Task: estimate the r2SCAN result for BaGeAs2O8 (C2/m) (-0.8% isotropic strain within the (001) plane).
Answer: onset of strong absorption (10 per μm) 5.317 eV, reflectance at 589 nm 8.657 %, refractive index at 589 nm 1.834, extinction coefficient at 589 nm 0.000, refractive index at 193 nm 2.203 and extinction coefficient at 193 nm 0.431

Task: estimate the PBEsol result for GaAgO2 (Pna21) (+1% isotropic strain within the (100) plane).
Answer: onset of strong absorption (10 per μm) 2.676 eV, reflectance at 589 nm 15.87 %, refractive index at 589 nm 2.243, extinction coefficient at 589 nm 0.383, refractive index at 193 nm 1.897 and extinction coefficient at 193 nm 0.757

Task: estimate the HSE06 result for LuYN2 (P-3m1) (at p = 4 GPa).
Answer: onset of strong absorption (10 per μm) 1.730 eV, reflectance at 589 nm 28.47 %, refractive index at 589 nm 2.941, refractive index at 193 nm 2.442 and extinction coefficient at 193 nm 0.894

Task: estimate the r2SCAN result for CoNaRb2H6 (P-3m1).
Answer: onset of strong absorption (10 per μm) 4.309 eV, reflectance at 589 nm 8.331 %, refractive index at 589 nm 1.812, extinction coefficient at 589 nm 0.000, refractive index at 193 nm 1.229 and extinction coefficient at 193 nm 0.604

Task: estimate the r2SCAN result for ZnAg2SiO4 (I-4).
Answer: onset of strong absorption (10 per μm) 3.899 eV, reflectance at 589 nm 11.65 %, refractive index at 589 nm 2.023, extinction coefficient at 589 nm 0.145, refractive index at 193 nm 2.149 and extinction coefficient at 193 nm 0.544

Q: What does r2SCAN give for NiKO6I (P312) (+1.2% uniaxial deformation along [0001])?
A: The onset of strong absorption (10 per μm) is 1.938 eV, the reflectance at 589 nm is 30.36 %, the refractive index at 589 nm is 3.108, the extinction coefficient at 589 nm is 0.988, the refractive index at 193 nm is 1.231 and the extinction coefficient at 193 nm is 0.622.

Task: estimate the HSE06 result for BeHg3S4 (P-43m) (at 2 GPa).
Answer: onset of strong absorption (10 per μm) 3.022 eV, reflectance at 589 nm 19.96 %, refractive index at 589 nm 2.591, refractive index at 193 nm 2.525 and extinction coefficient at 193 nm 1.055

Task: estimate the HSE06 result for GaLaBi2O6 (R3) (lattice fixed to that of Bi2LaAlO6).
Answer: onset of strong absorption (10 per μm) 4.330 eV, reflectance at 589 nm 14.89 %, refractive index at 589 nm 2.257, extinction coefficient at 589 nm 0.000, refractive index at 193 nm 2.529 and extinction coefficient at 193 nm 1.274

Q: What does mTASK give for BiRhSe (P213) (at p = 6 GPa)?
A: The onset of strong absorption (10 per μm) is 1.316 eV, the reflectance at 589 nm is 50.92 %, the refractive index at 589 nm is 4.669, the extinction coefficient at 589 nm is 2.433, the refractive index at 193 nm is 1.220 and the extinction coefficient at 193 nm is 2.114.

Q: What does PBEsol give for GaInN2 (P-3m1)?
A: The onset of strong absorption (10 per μm) is 2.890 eV, the reflectance at 589 nm is 29.55 %, the refractive index at 589 nm is 3.367, the extinction coefficient at 589 nm is 0.215, the refractive index at 193 nm is 1.682 and the extinction coefficient at 193 nm is 2.346.

Q: What does r2SCAN give for Rb2ReCl6 (Fm-3m) (on the lattice of K2ReCl6)?
A: The onset of strong absorption (10 per μm) is 3.437 eV, the reflectance at 589 nm is 11.32 %, the refractive index at 589 nm is 2.014, the extinction coefficient at 589 nm is 0.000, the refractive index at 193 nm is 1.780 and the extinction coefficient at 193 nm is 0.446.

Q: What does HSE06 give for chalcopyrite MgGeP2 (+2% isotropic strain within the (001) plane)?
A: The onset of strong absorption (10 per μm) is 3.003 eV, the reflectance at 589 nm is 25.98 %, the refractive index at 589 nm is 3.079, the extinction coefficient at 589 nm is 0.000, the refractive index at 193 nm is 2.152 and the extinction coefficient at 193 nm is 2.480.

Task: estimate the r2SCAN result for CdCa3O4 (Pmmm).
Answer: onset of strong absorption (10 per μm) 4.204 eV, reflectance at 589 nm 11.64 %, refractive index at 589 nm 2.036, extinction coefficient at 589 nm 0.000, refractive index at 193 nm 2.130 and extinction coefficient at 193 nm 0.775

Task: estimate the GW (G0W0@r2SCAN) result for NbCuO3 (P21/c) (+2% biaxial strain parallel to (001), zero out-of-plane strain).
Answer: onset of strong absorption (10 per μm) 1.830 eV, reflectance at 589 nm 33.66 %, refractive index at 589 nm 3.520, extinction coefficient at 589 nm 0.890, refractive index at 193 nm 2.234 and extinction coefficient at 193 nm 1.473

Q: What does r2SCAN give for SnNa2SeTe (P21/m) (remark: doubtful)?
A: The onset of strong absorption (10 per μm) is 1.548 eV and the reflectance at 589 nm is 21.82 %.

Q: What does HSE06+D3 give for V2S5 (Pmmn)?
A: The onset of strong absorption (10 per μm) is 1.721 eV, the reflectance at 589 nm is 31.90 %, the refractive index at 589 nm is 2.877, the extinction coefficient at 589 nm is 1.367, the refractive index at 193 nm is 1.336 and the extinction coefficient at 193 nm is 1.589.

Q: What does HSE06 give for Sr2SnH8 (C2/m)?
A: The onset of strong absorption (10 per μm) is 4.415 eV, the reflectance at 589 nm is 10.28 %, the refractive index at 589 nm is 1.944, the extinction coefficient at 589 nm is 0.000, the refractive index at 193 nm is 2.311 and the extinction coefficient at 193 nm is 1.176.

Q: What does PBEsol give for BiInCsH (P3m1) (-1% isotropic strain within the (0001) plane)?
A: The onset of strong absorption (10 per μm) is 1.568 eV, the reflectance at 589 nm is 37.58 %, the refractive index at 589 nm is 3.842, the extinction coefficient at 589 nm is 1.084, the refractive index at 193 nm is 0.600 and the extinction coefficient at 193 nm is 1.425.

Task: estimate the HSE12s result for ScYO3 (Pnma) (-2% uniaxial deformation along [001]).
Answer: onset of strong absorption (10 per μm) 7.071 eV, reflectance at 589 nm 10.77 %, refractive index at 589 nm 1.977, extinction coefficient at 589 nm 0.000, refractive index at 193 nm 2.440 and extinction coefficient at 193 nm 0.000

Task: estimate the PBEsol result for Ga2Al4P5As (P3m1) (-4.5% biaxial strain in the (0001) plane, other dimensions held).
Answer: onset of strong absorption (10 per μm) 3.153 eV, reflectance at 589 nm 30.95 %, refractive index at 589 nm 3.508, extinction coefficient at 589 nm 0.012, refractive index at 193 nm 1.369 and extinction coefficient at 193 nm 2.934

Task: estimate the BLYP result for SnPb3SSe3 (I4mm).
Answer: onset of strong absorption (10 per μm) 1.417 eV, reflectance at 589 nm 52.12 %, refractive index at 589 nm 5.335, extinction coefficient at 589 nm 2.107, refractive index at 193 nm 0.557 and extinction coefficient at 193 nm 1.389

Q: What does revTPSS give for AlCsSe2 (Immm) (at p = 8 GPa)?
A: The onset of strong absorption (10 per μm) is 3.709 eV, the reflectance at 589 nm is 19.12 %, the refractive index at 589 nm is 2.554, the extinction coefficient at 589 nm is 0.000, the refractive index at 193 nm is 2.588 and the extinction coefficient at 193 nm is 2.090.

Q: What does rev-vdW-DF2 give for P4Se2S3 (C2/c) (lattice fixed to that of As4Se2S3)?
A: The onset of strong absorption (10 per μm) is 1.375 eV, the reflectance at 589 nm is 32.58 %, the refractive index at 589 nm is 3.325, the refractive index at 193 nm is 2.118 and the extinction coefficient at 193 nm is 1.522.

Task: estimate the PBEsol result for β-BeO (+3% isotropic strain within the (100) plane).
Answer: onset of strong absorption (10 per μm) 7.440 eV, reflectance at 589 nm 7.611 %, refractive index at 589 nm 1.762, extinction coefficient at 589 nm 0.000, refractive index at 193 nm 1.995 and extinction coefficient at 193 nm 0.000
When unstrained BeO (hexagonal, P63mc) is measured, the refractive index is 1.72 (at 589 nm).